Compound	Space group	Case	Method	Remark	Result
NiAl	Pm-3m	free-standing 1.73 nm thick (111) film, 21 atomic layers, both faces Al-terminated, 300 K, current along [10-1]	PBEsol on rescaled r²SCAN geometries	not checked against measurements	ballistic conductance per width (Fermi level shifted by -0.2 eV) 16.4 G₀/nm; ballistic conductance per width (Fermi level shifted by -0.1 eV) 16.4 G₀/nm; ballistic conductance per width (Fermi level shifted by +0.1 eV) 16.6 G₀/nm; ballistic conductance per width (Fermi level shifted by +0.2 eV) 14.9 G₀/nm
MoP	P-6m2	free-standing 1.78 nm thick (11-20) film, 11 atomic layers, 300 K, current along [1-100]	DFT-r2SCAN	not checked against measurements; magnetic here, unlike the bulk, perhaps spuriously; functionals differ widely on its moments	ballistic conductance per width (Fermi level shifted by -0.2 eV) 7.78 G₀/nm; ballistic conductance per width (Fermi level shifted by -0.1 eV) 8.02 G₀/nm; ballistic conductance per width (Fermi level shifted by +0.1 eV) 8.44 G₀/nm; ballistic conductance per width (Fermi level shifted by +0.2 eV) 8.15 G₀/nm
Cu	Fm-3m	free-standing 3.1 nm thick (111) film, 15 atomic layers, 300 K, current along [1-21]	RPBE on rescaled r²SCAN geometries	not checked against measurements	ballistic conductance per width 42.3 G₀/nm; ballistic conductance per cross-sectional area 1.03 ×10¹⁵ S/m²; ratio to the bulk's ballistic conductance per area 0.961; ratio to the bulk's conductivity (at the same constant relaxation time) 0.938
cubic rhodium	Fm-3m, #225	free-standing 1.76 nm thick (111) film, at 300 K, for charge transport in the [10-1] direction in a slab of 8 atomic planes	PBEsol on rescaled r²SCAN geometries	not checked against measurements; the relaxation wasn't fully converged; functionals differ widely on its moments	ballistic conductance per width 40.8 G₀/nm; ballistic conductance per cross-sectional area 1.81 ×10¹⁵ S/m²; ratio to the bulk's ballistic conductance per area 0.778; ratio to the bulk's conductivity (at the same constant relaxation time) 0.642
hexagonal ruthenium	P6_3/mmc, #194	free-standing 2.99 nm thick (0001) film, at 300 K, for charge transport in the [11-20] direction in a slab of 14 atomic planes	DFT-r2SCAN	not checked against measurements	ballistic conductance per width (Fermi level shifted by -0.2 eV) 55.7 G₀/nm; ballistic conductance per width (Fermi level shifted by -0.1 eV) 55.8 G₀/nm; ballistic conductance per width (Fermi level shifted by +0.1 eV) 59.0 G₀/nm; ballistic conductance per width (Fermi level shifted by +0.2 eV) 58.8 G₀/nm
tetragonal dimolybdenum nitride	I4_1/amd, #141	free-standing 0.43 nm thick (100) film, at 300 K, for charge transport in the [010] direction in a slab of 2 atomic planes	DFT-r2SCAN	not checked against measurements	ballistic conductance per width 6.68 G₀/nm; ballistic conductance per cross-sectional area 1.22 ×10¹⁵ S/m²; ratio to the bulk's ballistic conductance per area 1.32; ratio to the bulk's conductivity (at the same constant relaxation time) 1.19
cubic cobalt aluminide	Pm-3m, #221	free-standing 0.8 nm thick (110) film, slab of 4 atomic layers, ordered O adlayer (8.9 atoms/nm²) on the top surface, 300 K, transport along [001]	RPBE on rescaled PBEsol geometries	not checked against measurements	ballistic conductance per width (Fermi level shifted by -0.2 eV) 8.34 G₀/nm; ballistic conductance per width (Fermi level shifted by -0.1 eV) 9.48 G₀/nm; ballistic conductance per width (Fermi level shifted by +0.1 eV) 8.92 G₀/nm; ballistic conductance per width (Fermi level shifted by +0.2 eV) 8.73 G₀/nm
cubic scandium trialuminide	Pm-3m, #221	free-standing 1.42 nm thick (111) film, at 300 K, for charge transport in the [1-21] direction in a slab of 6 atomic planes	PBEsol on rescaled r²SCAN geometries	not checked against measurements	ballistic conductance per width (Fermi level shifted by -0.2 eV) 8.70 G₀/nm; ballistic conductance per width (Fermi level shifted by -0.1 eV) 7.30 G₀/nm; ballistic conductance per width (Fermi level shifted by +0.1 eV) 7.12 G₀/nm; ballistic conductance per width (Fermi level shifted by +0.2 eV) 6.69 G₀/nm
cubic iridium	Fm-3m, #225	free-standing 1.16 nm thick (100) film, slab of 6 atomic layers, ordered N adlayer (6.7 atoms/nm²) on the top surface, 300 K, transport along [001]	RPBE on rescaled r²SCAN geometries	not checked against measurements	ballistic conductance per width 20.3 G₀/nm; ballistic conductance per cross-sectional area 1.35 ×10¹⁵ S/m²; ratio to the bulk's ballistic conductance per area 0.671; ratio to the bulk's conductivity (at the same constant relaxation time) 0.411; ratio to the clean film's ballistic conductance (along the same crystal direction) 0.788
RuAl	Pm-3m	free-standing 1.04 nm thick (100) film, 7 atomic layers, both faces Al-terminated, with 5.6 N atoms/nm² adsorbed in an ordered layer on the top face, 300 K, current along [010]	RPBE on rescaled r²SCAN geometries	not checked against measurements	ballistic conductance per width 7.65 G₀/nm; ballistic conductance per cross-sectional area 0.560 ×10¹⁵ S/m²; ratio to the bulk's ballistic conductance per area 0.452; ratio to the bulk's conductivity (at the same constant relaxation time) 0.472; ratio to the clean film's ballistic conductance (along the same crystal direction) 0.748
cubic molybdenum	Im-3m, #229	free-standing 2.37 nm thick (100) film, at 300 K, for charge transport in the [011] direction in a slab of 15 atomic planes	PBEsol + non-self-consistent spin-orbit coupling on rescaled r²SCAN geometries	not checked against measurements	ballistic conductance per width 24.5 G₀/nm; ballistic conductance per cross-sectional area 0.810 ×10¹⁵ S/m²; ratio to the bulk's ballistic conductance per area 0.662; ratio to the bulk's conductivity (at the same constant relaxation time) 0.399
MoSi2	I4/mmm	free-standing 1.78 nm thick (101) film, 18 atomic layers, both faces Si-terminated and cut 0.99 Å above the next Mo layer, 300 K, current along [010]	DFT-r2SCAN	not checked against measurements	ballistic conductance per width 8.05 G₀/nm; ballistic conductance per cross-sectional area 0.351 ×10¹⁵ S/m²; ratio to the bulk's ballistic conductance per area 3.24; ratio to the bulk's conductivity (at the same constant relaxation time) 2.25
cubic tungsten	Im-3m, #229	free-standing 0.67 nm thick (110) film, at 300 K, for charge transport in the [001] direction in a slab of 3 atomic planes	RPBE on rescaled r²SCAN geometries	not checked against measurements	ballistic conductance per width 11.4 G₀/nm; ballistic conductance per cross-sectional area 1.31 ×10¹⁵ S/m²; ratio to the bulk's ballistic conductance per area 1.45; ratio to the bulk's conductivity (at the same constant relaxation time) 1.12
cubic cobalt disilicide	Fm-3m, #225	free-standing 0.75 nm thick (110) film, slab of 4 atomic layers, ordered Cl adlayer (5 atoms/nm²) on the top surface, 300 K, transport along [1-10]	DFT-r2SCAN	not checked against measurements	ballistic conductance per width (Fermi level shifted by -0.2 eV) 5.10 G₀/nm; ballistic conductance per width (Fermi level shifted by -0.1 eV) 5.20 G₀/nm; ballistic conductance per width (Fermi level shifted by +0.1 eV) 5.22 G₀/nm; ballistic conductance per width (Fermi level shifted by +0.2 eV) 4.88 G₀/nm
cubic rhodium aluminide	Pm-3m, #221	free-standing 0.45 nm thick (100) film, conduction along [010] at 300 K, 3 layers of atoms, each face ending in aluminum	RPBE on rescaled r²SCAN geometries	not checked against measurements; the relaxation wasn't fully converged; functionals differ widely on its moments	ballistic conductance per width 6.55 G₀/nm; ballistic conductance per cross-sectional area 1.12 ×10¹⁵ S/m²; ratio to the bulk's ballistic conductance per area 2.34; ratio to the bulk's conductivity (at the same constant relaxation time) 1.72; share of the ballistic conductance in the majority spin channel 56 %
cubic IrAl	Pm-3m, #221	free-standing 1.06 nm thick (110) film, at 300 K, for charge transport in the [1-10] direction in a slab of 5 atomic planes	DFT-r2SCAN	not checked against measurements	ballistic conductance per width 7.23 G₀/nm; ballistic conductance per cross-sectional area 0.529 ×10¹⁵ S/m²; ratio to the bulk's ballistic conductance per area 1.73; ratio to the bulk's conductivity (at the same constant relaxation time) 1.49
NiSi	Pnma	free-standing 2.34 nm thick (010) film, 14 atomic layers, 300 K, current along [001]	RPBE on rescaled r²SCAN geometries	not checked against measurements	ballistic conductance per width (Fermi level shifted by -0.2 eV) 11.7 G₀/nm; ballistic conductance per width (Fermi level shifted by -0.1 eV) 12.3 G₀/nm; ballistic conductance per width (Fermi level shifted by +0.1 eV) 12.0 G₀/nm; ballistic conductance per width (Fermi level shifted by +0.2 eV) 13.6 G₀/nm
cubic aluminum	Fm-3m, #225	free-standing 0.46 nm thick (111) film, at 300 K, for charge transport in the [10-1] direction in a slab of 2 atomic planes	PBEsol on rescaled r²SCAN geometries	not checked against measurements	ballistic conductance per width 10.8 G₀/nm; ballistic conductance per cross-sectional area 1.80 ×10¹⁵ S/m²; ratio to the bulk's ballistic conductance per area 1.24; ratio to the bulk's conductivity (at the same constant relaxation time) 1.09